Calculated properties

Ti5Si3 (titanium silicide) (P63/mcm, #193), interstitial C, under 1 bar each of CH4 and H2, if no compound forms | PBEsol on rescaled r²SCAN geometries (remark: not checked against measurements; beyond the dilute limit, so only a formal value) | log10 of the solubility in C atoms per host atom (100 °C): 19.3 | log10 of the solubility in C atoms per host atom (400 °C): 12.6 | log10 of the solubility in C atoms per host atom (800 °C): 9.8
α-cristobalite SiO2(101) slab bearing 4.9 single silanols (≡Si-OH) per square nanometer of surface, band of the Si-O stretch of OH bonded to Hf and Si (one mode per cell) at the reacting site after the step Hf-O-H* + ZnEt2 → Hf-O-ZnEt* + C2H6 (earlier: HfCl4 binds at O-H and loses Cl as HCl, then H2O replaces the grafted group's Cl with OH, releasing HCl (three times)), 1.6 nm² cell | DFT (PBEsol) (remark: not checked against measurements; another conformer than in r2SCAN+rVV10; the product may have lower forms) | infrared intensity (per cell, field normal to the surface): 32 km/mol